DFT results

With LAK on r2SCAN geometries, we obtain for an O atom (bonded to 3 In; 3.23 Å from the defect) at an O vacancy (charge 0; the missing O was bonded to 1 In and 2 Ga; nearest metals Ga at 1.5 Å, In at 1.9 Å, Ga at 2.4 Å, Ga at 2.7 Å and Ga at 3.5 Å) in indium gallium oxide (amorphous, 3 In per 1 Ga) (remark: such values missed their lab check; a learned potential made the glass) a C_Q (e²qQ/h) of ¹⁷O of 5.38 MHz.
Calculations on the CCN adsorbate on the Al/Ni-terminated NiAl(110) facet with rev-vdW-DF2 (remark: this method missed its lab check) yield a ΔEf (vs. CH₄(g), NH₃(g), H₂(g)) of 4.45 eV.
Calculations on a slab model of the tetragonal HfO₂ (112) surface (P42/nmc, free-standing, 16 cation layers) (indices in the a, b, c = 3.6, 3.6, 5.2 Å setting, adsorbate-free, no symmetry breaking allowed) with r2SCAN+rVV10 (remark: not checked against measurements; keeps its phase only while its symmetry is held) yield an average cation Bader charge in cation layer 7 from the surface (averaged over both surfaces) of 2.68 e and an average cation Bader charge in cation layer 8 from the surface (averaged over both surfaces) of 2.67 e.
With r²SCAN, we obtain for ordered Sc-for-In substitution (1 per 8 In sites) in indium monophosphide (F4̄3m, no. 216) (electrically neutral F4̄3m cell of In₇ScP₈, tensile test along [111], fully relaxed apart from the imposed strain) an energy relative to the unstrained structure at 15% tensile strain of 158.2 meV atom⁻¹, an energy relative to the unstrained structure at 16.8% tensile strain of 190.7 meV atom⁻¹, an energy relative to the unstrained structure at 17.5% tensile strain of 204.4 meV atom⁻¹, an energy relative to the unstrained structure at 18.8% tensile strain of 227.3 meV atom⁻¹ and an energy relative to the unstrained structure at 20% tensile strain of 248.9 meV atom⁻¹.
With HSE06 on r2SCAN geometries, we obtain for an O atom (bonded to 2 In and 1 Ga; 2.75 Å from the defect) at interstitial H (charge +1; as a hydroxyl; nearest metals Zn at 2.4 Å, Zn at 2.4 Å, In at 2.5 Å, Ga at 2.6 Å and Ga at 2.9 Å) in InGaZnO₄ (amorphous, quench rate = 3 K/ps) (remark: such values missed their lab check; a learned potential made the glass; includes a lasting rearrangement of the glass) a C_Q (e²qQ/h) of ¹⁷O of 5.12 MHz.
Calculations on an O atom (bonded to 3 Ga; 2.73 Å from the defect) at an O vacancy holding one H (charge -1; as H on metal; the missing O was bonded to 4 Ga; nearest metals Ga at 1.2 Å, Ga at 1.5 Å, Ga at 3.2 Å, Ga at 3.4 Å and Ga at 3.4 Å) in Ga₂O₃ with an amorphous structure with r²SCAN (remark: such values missed their lab check; a learned potential made the glass; metals trap two of the electrons, and in HSE06 such forms are almost never as stable as charge +1) yield a C_Q (e²qQ/h) of ¹⁷O of 6.89 MHz and a η (EFG) of 0.45.
Calculations on a C atom (bonded to H and 2 C, and to Ru of the surface) of intact adsorbed Ru(EtCp)2 on pristine RuAl (110) facet (adsorbed at an areal density of 1.00/nm²) with PBEsol ΔSCF on r2SCAN+rVV10 geometries (remark: not checked against measurements; partly dissociated, with a bond stretched by over 18%; at best metastable, as a reacted form is lower) yield a C 1s BE shift from Ru(EtCp)2 vapor (reference atom: C bonded to H, 2 C and Ru, with heavy neighbors at 1.43, 1.43 and 2.18 Å), with the work function of the surface before adsorption added of -0.57 eV.
With HSE06-D3(BJ)//r2SCAN+rVV10, we obtain for the etch step *Zr + *OH + HCl(g) → *Zr-Cl + H2O(g) (HCl turning OH into H2O) on hydroxylated monoclinic ZrO2(-111), with 2.3 terminal OH, 2.3 bridging OH and 2.3 H2O per nm² (1.33 nm² cell) a theoretical gap between the highest occupied and lowest unoccupied levels of the thin slab before reaction, including surface states of 5.58 eV, an energy of the highest occupied state of the initial slab, referenced to vacuum of -7.37 eV, a lowest unoccupied level of the slab relative to the vacuum level before reaction of -1.79 eV, a theoretical HOMO–LUMO gap of the thin slab after the step (including surface states, any gaseous product removed) of 5.51 eV, a highest occupied energy level of the slab relative to vacuum after the reaction step and removal of any gaseous product of -7.54 eV and an E_LUMO − E_vac of the slab (after the step, any gaseous product desorbed) of -2.03 eV.
Calculations on the aqueous Si(OH)₃-CH₂SiH₃ + H2O reaction (Si–C cleavage, cluster model of SiC or SiCO) (no further explicit waters, etchant at 1 mol/L, direct path with no adduct) with ωB97M-V/SMD//B3LYP-D4 (remark: this method missed its lab check) yield an activation free energy at 25 °C (largest rise from the reactants or any earlier minimum) of 205.9 kJ/mol and a log10 k (Eyring, per bond, k in s⁻¹, 25 °C, pure water) of -23.3.
Calculations on SiHF₂(ads) → SiHF(ads) + F(ads) on the Rh(211) surface with rev-vdW-DF2 (remark: not checked against measurements) yield a reaction energy at infinite separation of the adsorbed species of -0.07 eV.
With r2SCAN+rVV10, we obtain for the reaction C6H11O* + H* → C6H12O at a full inhibitor layer of 3-hexyne (bound by hexyne + H* → C6H11*; 2.7 per nm²) on amorphous MoO3 with 4.1 OH per nm² (a model of molybdenum's native oxide) (1.46 nm² cell) (remark: one patch of a glass that a learned potential made; the reference surface relaxed to a lower form) an atoms-in-molecules (AIM) charge of the reacting Mo atom at the transition state of 2.78 e and an atoms-in-molecules (AIM) charge of the reacting H atom at the transition state of 0.64 e.
With r2SCAN-D4//rev-vdW-DF2, we obtain for solid Rh(cod)(C5H5) (molecular crystal, space group P21/c, Z = 4 in the primitive cell, hypothetical structure based on the Co analogue) (remark: the same calculation in rev-vdW-DF2 missed its lab check on differences between like compounds; melting and decomposition are ignored; this method overstates metal-organics' vapor pressures, on average over tenfold; a very soft mode may overstate the entropy and pressure) a common logarithm of the equilibrium vapor pressure in Pa at 25 °C of -0.1, a common logarithm of the equilibrium vapor pressure in Pa at 50 °C of 1.1, a common logarithm of the equilibrium vapor pressure in Pa at 100 °C of 3.1, a common logarithm of the equilibrium vapor pressure in Pa at 150 °C of 4.6 and a temperature at which the vapour pressure of the solid reaches 1 Torr of 346 K.
With RPBE, we obtain for L12-ordered Au₃Cu (remark: not checked against measurements) a λep of 0.234, a transport electron-phonon coupling constant λtr of 0.239 and a logarithmic average phonon frequency ω_log of 8.09 meV.
Calculations on one N2 molecule in OSG (SiCOH) with a Si-CH₂-Si to Si-O-Si ratio of 1:3 (Si₃₂C₁₆O₄₈H₃₂ cell) (migration bottleneck in a single cell, within a ring of 7 Si, 1 C and 6 O, nearest atom of the unperturbed glass 1.53 Å from the center, N–H the shortest contact at 2.38 Å) with PBE0-D3(BJ) on r2SCAN+rVV10 geometries (remark: not checked against measurements; the glass is a bond-switching model; the top is approximate, as no saddle converged) yield a permeation activation energy EP (maximum along the most favorable pathway through the glass, measured from the free gas) of 0.97 eV and an overall diffusion barrier along the optimal minimum-energy path (MEP) through the glass, referenced to the lowest-energy site of 1.27 eV.
Calculations on an added Al atom in a-SiBCN (8% H) (charge state +3, ground-state site in each structural model, averaged over models) with r²SCAN (remark: this method missed its lab check; the glass is a bond-switching model; the guest binds to a flaw of the glass in some cells) yield a first-neighbour distance of the Al atom of 1.82 Å.
With r²SCAN, we obtain for Ga on Si's site in zinc-blende SiGe (F-43m) (an ordered alloy, charge -1) (remark: such values missed their lab check; one k-point can split like atoms by about 0.3 eV; the frozen core may make Si's shifts 10 to 20% too large) an initial-state Si 2p core-level shift (CLS) in binding energy vs. pristine bulk, mean over 11 atoms 3.9 Å from the defect centre of -0.30 eV.
Calculations on an O atom (bonded to 3 In at 2.07 to 2.15 Å) in amorphous In-Ga-Zn oxide (In:Ga:Zn = 3:1:1) (defect-free, quenched sample 3) with r²SCAN (remark: such values missed their lab check; a learned potential made the glass) yield a C_Q (e²qQ/h) of ¹⁷O of 5.08 MHz and a η (EFG) of 0.63.
With HSE06, we obtain for wurtzite GaN with Be on 16.7% of the cation sites and Si on 16.7% of the cation sites (stress-free, one quasi-random Ga32Be8Si8N48 cell) (remark: the same calculation in r2SCAN+rVV10 missed its lab check) an optical dielectric constant normal to the c-axis of 4.83 and an ε∞ parallel to c of 4.98.
Calculations on one Mo atom on free-standing monolayer h-BN with a six-atom hole (one ring) (where it lands) with r2SCAN+rVV10 (remark: this method missed its lab check) yield a distance from the sheet's mid-plane of 0.01 Å.
Calculations on the gas-phase reaction [MoEt5]2 → 2 MoEt5 with ωB97M(2)//PBE0-D3(BJ) (remark: not checked against measurements; a ground state's spin is unsure; the dimer is a loose pair) yield a reaction enthalpy for dissociation at 298 K of 24.1 kJ/mol.
Calculations on CH₃C(CH₃)N(ads) → CH₃C(CH₂)N(ads) + H(ads) on the Mo(321) surface with rev-vdW-DF2 (remark: not checked against measurements) yield a reaction energy at infinite separation of the adsorbed species of -0.76 eV.
With r2SCAN+rVV10, we obtain for Ru substituting for S in free-standing monolayer 2H-WS₂ an equilibrium charge state at midgap of 0.00 e.
With r2SCAN on r2SCAN+rVV10 geometries, we obtain for one CH4 molecule in hydrogen-free silicon oxycarbide glass with 9 atomic percent carbon (simulated as Si₄₂C₁₀O₆₄) (passing through a ring of 9 Si and 9 O at one periodic cell's bottleneck, centred 2.44 Å from the nearest atom of the undisturbed structure, closest contact 2.21 Å between H of the gas and O of the glass) (remark: not checked against measurements; the glass is a bond-switching model) a permeation activation energy EP (maximum along the most favorable pathway through the glass, measured from the free gas) of 0.89 eV and an overall diffusion barrier along the optimal minimum-energy path (MEP) through the glass, referenced to the lowest-energy site of 0.99 eV.
With rev-vdW-DF2, we obtain for the reaction acac* + CH3CH2OH* → Hacac* + CH3CH2O* on Co(0001) (Hacac: acetylacetone (enol), acac: acetylacetonate) (remark: this method missed its lab check) an ETS − EIS, with the reactants adsorbed separately as the initial state of 0.20 eV.
Calculations on the gas-phase dissociation Si(vinyl)Cl3 → Si(vinyl)Cl2 + Cl with r2SCAN-D4//ωB97X-D3(BJ) (remark: not checked against measurements) yield a 0 K bond dissociation energy of 4.60 eV.
With PBEsol, we obtain for substitutional Fe on the Cu site at the 1/2⟨110⟩ 60° dislocation in copper (Fm3̄m, no. 225) (b = 1/2⟨110⟩, ξ ∥ ⟨110⟩, (111) glide plane, defect repeated periodically every 7.6 Å along the line) a shortest interatomic distance to Fe at the core of 2.49 Å, a Loewdin partial charge of the iron atom at the dislocation core of 0.15 e, a local magnetic moment of Fe at the dislocation core (Hirshfeld partitioning) of 2.62 μB, a distance r from the core center, most stable site of 5.2 Å and an excess Voronoi volume of its most stable site in the clean dislocation core of 3.4 %.
Calculations on gaseous ScBr3⁻ (doublet, anion of: scandium tribromide) with ωB97X-D3(BJ) yield an ω_harm (mode 1 of 6, numbered by increasing wavenumber) of 52 cm^-1, an ω_harm (mode 2 of 6, numbered by increasing wavenumber) of 53 cm^-1, an ω_harm (mode 3 of 6, numbered by increasing wavenumber) of 74 cm^-1, an ω_harm (mode 4 of 6, numbered by increasing wavenumber) of 171 cm^-1, an ω_harm (mode 5 of 6, numbered by increasing wavenumber) of 316 cm^-1 and an ω_harm (mode 6 of 6, numbered by increasing wavenumber) of 316 cm^-1.
Calculations on the reaction Ti(N(CH3)2)3Cp(g) + Al(CH3)3(g) → TiAl(s) + 15/4 C2H4(g) + 3 HCN(g) + 7/2 CH4(g) with optB88-vdW//rev-vdW-DF2 (remark: this method missed its lab check, putting depositions too far uphill) yield an electronic energy of reaction of 6.27 eV, a reaction free energy ΔG(T = 200 °C, pi = 1 bar for each gas) of 0.01 eV, a reaction free energy ΔG(T = 300 °C, pi = 1 bar for each gas) of -1.17 eV and a reaction free energy ΔG(T = 400 °C, pi = 1 bar for each gas) of -2.33 eV.
Calculations on Ta(C₂H₅)(CH₃)₃Cl* + H* → Ta(CH₃)₃Cl* + C₂H₆* on Al-terminated Al₃Ta(110) with rev-vdW-DF2 (remark: this method puts whole depositions too far uphill) yield a reaction energy at infinite separation of the adsorbed species of -1.45 eV.
With r2SCAN+rVV10, we obtain for the reaction O-H* + AlMe2(OiPr) → O-AlMe2* + iPrOH (AlMe2(OiPr) = isopropoxodimethylaluminium) at a full inhibitor layer of aniline (bound by aniline + OH* → C6H6N* + H2O; 4.5 per nm²), less one molecule per cell, on non-crystalline Al₂O₃ with 7.2 surface OH groups per square nanometer (cell footprint 1.11 nm²) (remark: an unconfirmed saddle; one patch of a glass that a learned potential made; the slab has a lower form) an atoms-in-molecules (AIM) charge of the reacting H atom at the transition state of 0.62 e and an atoms-in-molecules (AIM) charge of the reacting Al atom at the transition state of 2.49 e.
With transition-state theory on rev-vdW-DF2//r2SCAN+rVV10, we obtain for the reaction C5H13O2Si* + H2 → C5H14O2Si + H* at a full inhibitor layer of trimethoxy(propyl)silane (bound by Si(nPr)(OMe)3 + H* → SiC5H13O2* + CH4O; 2.0 per nm²) on non-crystalline TiO₂ with 4.1 surface OH groups per square nanometer (10 Pa gas pressure, 1.46 nm² cell) (remark: r2SCAN+rVV10 missed its lab check on layers' densities and losses; one patch of a glass that a learned potential made; the loss may only thin the layer) a log10 of the net rate per site in s⁻¹ at 150 °C, for this reaction in the absence of competing ones of -23.5, a log10 of the net rate per site in s⁻¹ at 250 °C, for this reaction in the absence of competing ones of -18.5, a log10 of the net rate per site in s⁻¹ at 350 °C, for this reaction in the absence of competing ones of -15.1 and a log10 of the net rate per site in s⁻¹ at 450 °C, for this reaction in the absence of competing ones of -12.6.
Calculations on the reaction ZrCp(NMe2)3 → Zr(C5H5)(NMe2)2* + NMe2* (ZrCp(NMe2)3 = (cyclopentadienyl)tris(dimethylamido)zirconium) on pristine W(110) (10 Pa gas pressure, 1.13 nm² cell) with transition-state theory on optB88-vdW//r2SCAN+rVV10 (remark: r2SCAN+rVV10 missed its lab check on sticking probabilities; crowded by its periodic images; the adsorbed molecule has a nearly broken bond; with estimated vibrations) yield a log10 of the surface reaction rate constant relative to the adsorbed state, k in s⁻¹, T = 250 °C of 2.5.